methylated amorphous SiO2 as a model for SiOCH, with 2.8 Si–CH3 nm⁻² and 1.4 OH nm⁻², (1,3-cyclohexadiene)(p-cymene)ruthenium adsorbed on a full inhibitor layer of bis(dimethylamino)dimethylsilane (bound by SiMe2(NMe2)2 + H* → SiC4H12N* + C2H7N; 0.7 per nm²), surface cell area 1.45 nm²
functional: transition-state theory on rev-vdW-DF2//r2SCAN+rVV10
remark: not checked against measurements; one patch of a glass that a learned potential made; the slab may have a lower form; with estimated vibrations
kB T² d ln k_des/dT for molecular desorption at 250 °C: 0.65 eV
log10 k_des (k_des in s⁻¹) for desorption of the intact molecule at 150 °C: 11.1
log10 k_des (k_des in s⁻¹) for desorption of the intact molecule at 250 °C: 12.6

gas-phase dissociation Zn(EtCp)2⁻ (rearranged) → Zn(EtCp) + EtCp⁻
functional: ωB97M-V//ωB97X-D3(BJ)
remark: not checked against measurements
fragmentation energy at 0 K: 1.26 eV

gaseous WF3(NH2), name: amidotrifluorotungsten
functional: ωB97X-D3(BJ)
Hirshfeld charge of the tungsten atom: 0.58 e
least positive fluorine partial atomic charge (Hirshfeld): -0.21 e
highest Hirshfeld charge on any F atom: -0.18 e
q_Hirshfeld(NH2 ligand): -0.01 e

peroxide center from intrinsic hole trapping (q = +2) in amorphous indium-gallium-zinc oxide with a metal atom ratio of 1:1:2, mean of sites at the valence band edge
functional: HSE06 (relaxed in HSE06)
remark: a learned potential made the glass; not checked against measurements, and a related check on crystals missed
effective Hubbard correlation energy U of the defect: -0.39 eV

wurtzite GaN with Be on 12.5% of the cation sites and Ti on 12.5% of the cation sites, stress-free, one quasi-random Ga36Be6Ti6N48 cell
functional: r2SCAN+rVV10
remark: not checked against measurements
basal-plane static dielectric constant at fixed strain: 10.93
static dielectric tensor component ε33 at fixed strain: 13.16

aqueous [Mn(NH3)3(H2O)3]³⁺, octahedral, quintet
functional: B3LYP-D4/C-PCM with no outer waters
highest vibrational wavenumber in the harmonic approximation: 3817 cm⁻¹

amorphous In-Zn-O with In:Zn = 1:3, O atom (bonded to 2 In and 2 Zn; 2.11 Å from the defect) at an O vacancy holding two H (charge +2; as one H on metal and a hydroxyl; the missing O was bonded to 3 In and 1 Zn; nearest metals Zn at 2.1 Å, In at 2.1 Å, In at 2.2 Å, In at 2.7 Å and Zn at 2.8 Å)
functional: r²SCAN
remark: not checked against measurements; a learned potential made the glass; without the cell's charged background, about 0.2 eV higher per unit of positive charge; with the core hole its sign may differ
O 1s XPS binding energy shift (initial-state approximation) referenced to the mean of all O sites in the defect-free film: -0.01 eV
O 1s binding energy shift in the initial-state approximation, relative to the same atom without the defect: 0.10 eV

clean TiN(100), surface Ti atom (bonded to 5 N, and to O and Mo of the adsorbate; 0.1 Å above the adsorbate-free surface's top heavy atom) beside the adsorbed product of the step MoO2Cl2 → MoO2Cl* + Cl*, coverage 0.86 × 10¹⁴ cm⁻²
functional: r2SCAN ΔSCF on r2SCAN+rVV10 geometries
remark: its lab check passed, but had no case like this; its calibration, in a metal, may not carry over; the product may have lower forms
EB(Ti 2p3/2) (EF = 0, calibrated to one experimental line): 454.84 eV

amorphous Ga-Zn oxide (Ga:Zn = 1:5), Zn atom (neighbours O at 1.91, 1.95 and 2.01 Å; H at 1.66 Å; nearest metal Ga at 2.76 Å; 1.5 Å from the defect) at an O vacancy holding one H (charge +1; as H on metal; the missing O was bonded to 1 Ga and 3 Zn; nearest metals Zn at 1.5 Å, Zn at 2.1 Å, Zn at 2.1 Å, Ga at 2.4 Å and Zn at 3.4 Å)
functional: HSE06 ΔSCF on r2SCAN geometries
remark: not checked against measurements; a learned potential made the glass; without the cell's charged background, about 0.2 eV higher per unit of positive charge
XPS chemical shift ΔEb of the Zn 2p level relative to its mean in the defect-free film: 0.71 eV

amorphous HfO2 substrate (OH coverage 6.7 nm⁻²) bearing the MoF5* and F* fragments of MoF6 in a relaxed configuration where Mo has pulled one O off the surface, reaction MoOF5* + H2 → MoHF5(OH)*, surface cell area 1.19 nm²
functional: rev-vdW-DF2//r2SCAN+rVV10
remark: not checked against measurements; one patch of a glass that a learned potential made; the precursor's own reaction is doubtful
activation barrier relative to the adsorbed state: 2.03 eV
ΔE‡ relative to the separated reactants: 1.97 eV
reaction energy to the adsorbed products, relative to the separated reactants: 1.07 eV

polar orthorhombic (Pca21) Hf0.5Zr0.5O2 with La on 6.25% of the cation sites and compensating vacancies on 1.56% of the O sites, (111)-oriented film, ε = +3% (biaxial), one Hf15Zr15La2O63 special quasirandom structure, monodomain, x1 along the long cell axis, x3 along P referenced to fluorite
functional: r²SCAN
remark: not checked against measurements; the polar phase is strongly distorted
elastic constant C44: 69 GPa
elastic constant C55: 39 GPa
elastic constant C66: 57 GPa

an antiparallel bilayer of SnS2 midway between AbC AcB and AbC BaC stacking, sites lettered from the bottom, anions in capitals
functional: HSE06-D3(BJ) on r2SCAN+rVV10 geometries
remark: not checked against measurements; sensitive to the layer spacing, which this method didn't relax
stacking energy with respect to AbC AcB: 24.77 meV per unit cell

AlB2-type NbB2 [P6/mmm]
functional: PBEsol + Boltzmann transport with electron-phonon scattering
remark: the same calculation in r2SCAN missed its lab check on Hall coefficients for a constant mean free path
low-field ordinary Hall constant at 295 K for a field applied along the a direction (positive if hole-like): -1.06 ×10⁻¹⁰ m³/C
normal Hall coefficient at 295 K in a weak magnetic field parallel to c (negative for n-type conduction): -0.582 ×10⁻¹⁰ m³/C
ordinary Hall coefficient R0 in the weak-field limit at 295 K, averaged over directions (negative for electron-like carriers): -0.901 ×10⁻¹⁰ m³/C
phonon-limited μH at 295 K (from directional averages): 11 cm² V⁻¹ s⁻¹

Σ41 (910)[001] symmetric tilt grain boundary in bcc W
functional: r²SCAN
remark: not checked against measurements
W_sep (perfect crystal, cleaved on the boundary planes): 8.67 J m⁻²

Ta [Im-3m]
functional: r²SCAN
remark: not checked against measurements
λ: 1.01
transport lambda from the Eliashberg transport spectral function, 2∫α²_trF(ω)/ω dω: 0.975
logarithmic mean phonon energy, ω_log: 12.3 meV
experiment: electron–phonon coupling constant = 0.69 (empirical, from tunnelling or Tc measurements)

t-zirconium dioxide, niobium substitutional on zirconium
functional: DD-RSH-CAM
remark: this method missed its lab check
maximum stable charge state, q_max: 1 e
lowest stable net charge: -1 e

amorphous indium gallium zinc oxide with an atomic ratio of In:Ga:Zn = 1:4:1, O atom (bonded to 1 In and 2 Ga; 3.68 Å from the defect) at interstitial H (charge -1; as a hydroxyl; nearest metals Ga at 2.4 Å, Ga at 2.5 Å, In at 2.6 Å, Ga at 2.7 Å and In at 2.9 Å)
functional: r²SCAN
remark: not checked against measurements; a learned potential made the glass; metals trap two of the electrons, and in HSE06 such forms are almost never as stable as charge +1; includes a lasting rearrangement of the glass; without the cell's charged background, about 0.2 eV higher per unit of positive charge; with the core hole its sign may differ
O 1s XPS binding energy shift (initial-state approximation) referenced to the mean of all O sites in the defect-free film: 0.26 eV
O 1s binding energy shift in the initial-state approximation, relative to the same atom without the defect: 0.26 eV

RhAl [Pm-3m], free-standing 1.16 nm diameter [100] nanowire, 24 atoms per repeat, as Al12Rh12
functional: r²SCAN
density of states at the Fermi level: 0.366 states/(eV atom)

adsorbate-free Mo (110) facet, C atom (in C6H5S; bonded to H and 2 C, and to Mo of the surface; C-C 1.43 to 1.46 Å, C-surface Mo 2.23 Å; one of 2 alike) of reacted PhSH (split into C6H5S (on Mo) and H (on Mo)), coverage 0.89 × 10¹⁴ cm⁻²
functional: r2SCAN ΔSCF on r2SCAN+rVV10 geometries
remark: not checked against measurements; other products may be lower
core-level C 1s binding-energy shift (relative to C bonded to H and 2 C in gaseous PhSH, 1.39 and 1.39 Å from its heavy neighbours, after adding the adsorbate-free surface's work function): -1.72 eV
initial-state part of the C 1s shift (relative to C bonded to H and 2 C in gaseous PhSH, 1.39 and 1.39 Å from its heavy neighbours, after adding the adsorbate-free surface's work function): 1.07 eV
final-state (screening) part of the C 1s shift (relative to C bonded to H and 2 C in gaseous PhSH, 1.39 and 1.39 Å from its heavy neighbours, after adding the adsorbate-free surface's work function): -2.79 eV

2H-molybdenum disulphide, chlorine substitutional on sulfur
functional: r2SCAN+rVV10 with HSE06 band edges
remark: this method missed its lab check on levels
ZPL energy for hole capture by the 0 charge state: 0.99 eV
reorganisation energy λ for hole capture by a centre of charge 0: 0.18 eV
⟨ħω⟩ (h⁺ capture, initial q = 0): 29 meV
lower-bound Huang-Rhys factor for capture of a hole by the defect with charge 0: 6.1
classical hole capture barrier from the configuration coordinate diagram (initial charge 0): 0.93 eV
emission FWHM at 300 K for hole capture in charge state 0: 0.24 eV

the reaction CH2CHCHC* → CHCHCHC* + H* on Ni(111)
functional: rev-vdW-DF2
remark: not checked against measurements
ΔEr (each adsorbed species calculated separately): 0.00 eV

a-Al2O3 with a surface OH coverage of 7.2 per nm², reaction Mo(CO)6 → Mo(CO)5* + CO at a full inhibitor layer of methanethiol (bound by MeSH + OH* → CH3S* + H2O; 4.5 per nm²), in-plane cell area 1.11 nm², pressure of the gas 10 Pa
functional: transition-state theory on rev-vdW-DF2//r2SCAN+rVV10
remark: not checked against measurements; from a constrained structure, not a true saddle; one patch of a glass that a learned potential made; the slab has a lower form; with estimated vibrations
log10 of the rate constant from the adsorbed state in s⁻¹ at 250 °C: -13.9

silicon (100)-(2×1) surface with one OH group and one hydrogen atom per dimer and the groups lined up on one side of the row, band of the Si-H stretch of SiH bonded to three Si (2 modes per cell) at the reacting site after the step O-H* + MoO2Cl2 → O-MoO2Cl* + HCl, 1.2 nm² surface cell
functional: r2SCAN+rVV10
remark: the product may have lower forms
harmonic vibrational frequency (intensity-weighted average): 2172 cm⁻¹
ν_anh (Morse estimate): 2093 cm⁻¹
harmonic frequency with H replaced by D: 1562 cm⁻¹

a-InGaZnO4 with a surface OH coverage of 6.9 per nm², bis(ethylcyclopentadienyl)ruthenium adsorbed on a full inhibitor layer of butanethiol (bound by BuSH + OH* → C4H9S* + H2O; 5.2 per nm²), surface cell area 1.16 nm²
functional: optB88-vdW//r2SCAN+rVV10
remark: not checked against measurements; one patch of a glass that a learned potential made; the slab has a lower form
adsorption energy for molecular (undissociated) adsorption, negative if favourable: -0.98 eV

the reaction Ni(CH3CH(CH2)CH3)Cl* → Ni(CH3C(CH2)CH3)Cl* + H* on Al/Ni-terminated NiAl(110)
functional: optB88-vdW//rev-vdW-DF2
remark: this method puts whole depositions too far uphill
ΔEr (each adsorbed species calculated separately): -0.28 eV

F in place of O at the 180° domain wall on (100) in tetragonal PbTiO3, with a and b clamped to SrTiO3, charge +1, defect at (0, 0.5, 0.5) of the non-polar parent's cell, one defect per 65 Å² of wall, wall moving held flat
functional: PBEsol on r2SCAN+rVV10 geometries
remark: not checked against measurements; uncorrected for its images' field, which can attract the wall
activation energy of the single wall step that crosses the defect, taken in the easier direction: 0.300 eV
energy barrier for the domain wall to step through the defect in the harder direction: 0.356 eV
largest overall uphill energy for the domain wall to get past the defect, easier of the two directions: 0.395 eV
overall barrier to wall passage through the defect, higher-barrier direction: 0.395 eV

vanadium disilicide (VSi2) [No. 180], unsupported nanowire of diameter 0.65 nm with its axis along [2-1-10], made, 12 atoms per unit cell, composition V4Si8, T = 300 K, transport along the wire axis, projected onto atomic spheres
functional: r²SCAN
remark: partly reconstructed from the ideal cut; magnetic here, unlike the bulk, perhaps spuriously; functionals differ widely on its moments
relative contribution of under-coordinated atoms to the ballistic conductance: 85.0 %

the aqueous cleavage of the Ga-P bond of GaCl2(H2O)-PH2 (a cluster model of GaP) by HBr, 3 further explicit waters, etchant at 1 mol/L, its parts already together, a path on which the metal first binds the new group
functional: ωB97M-V/C-PCM//B3LYP-D4
remark: this method missed its lab check; the change with temperature is unreliable; the metal has fewer neighbors than in many solids, so may react far more easily than its film; the metal may hold too few waters; ωB97M-V's barriers on metals are below measured ones
log10(k_Eyring/s⁻¹) per bond at 80 °C with 1 mol/L pre-associated etchant: 5.6

gaseous [ZnBr2]2, name: zinc dibromide dimer
functional: r2SCAN-D4//ωB97X-D3(BJ)
remark: not checked against measurements
adiabatic ionisation energy: 9.92 eV
E(neutral) − E(anion) with both at the neutral equilibrium geometry: 0.79 eV
adiabatic electron affinity (AEA) for forming the rearranged anion: 2.02 eV
vertical photodetachment energy of the anion in its rearranged form: 3.55 eV

t-HfO2 (101) slab in vacuum (P42/nmc, 6 cation layers), indexed on a 3.6 × 3.6 × 5.2 Å cell, bare, doped with 1 La for Hf and 1 interstitial H per 45 Å² cell, dopants in the middle layers
functional: r2SCAN+rVV10
remark: not checked against measurements; the doped film is only metastable
mean effective co-ordination number of lanthanum: 7.8
mean La bond distance: 2.431 Å
average atoms-in-molecules (AIM) charge on lanthanum: 2.16 e
minimum La–H distance: 3.79 Å
mean bond-vector change far from the dopant atoms: 0.06 Å

metal-ferroelectric-metal stack of (001)-oriented P4mm BaTiO3 and V(001) electrodes at zero bias, abrupt interfaces, bcc V metal strained to match a single-domain, TiO2-terminated film of 17 cation planes
functional: r2SCAN+rVV10
remark: this method missed its lab check; the electrode is strained by up to 5.9%; carriers spilled into the film in r2SCAN+rVV10, so barriers and fields reflect a pinned band edge, not the interface; includes any change in the interface's bonding
electron barrier change ΔΦn upon polarization switching (away from the electrode minus toward it): 0.22 eV
Φn(P away from electrode) − Φn(P toward electrode), scaled to a thick film: 0.24 eV
effective screening length of the metal–ferroelectric interface: 0.031 Å

LiIrIn2 [No. 225], r2SCAN lattice parameters and atomic positions
functional: r2SCAN+SOC
⟨vF⟩: 9.18 ×10⁵ m/s